r2SCAN+rVV10 predicts that the band of the O-H stretch of OH bonded to Si (2 modes per cell) at the reacting site before the step O-H* + Si(nPr)Cl3 → O-SiCl3* + C3H8 on SiO$_{2}$(101) (α-cristobalite, 4.9 single silanols/nm²) (1.6 nm² per periodic cell) (remark: such values missed their lab check in r2SCAN+rVV10) has a mean harmonic wavenumber weighted by IR intensity of 3773 cm-1, an anharmonic frequency (Morse estimate) of 3582 cm-1 and a harmonic freq. (deuterated, H → D) of 2747 cm-1.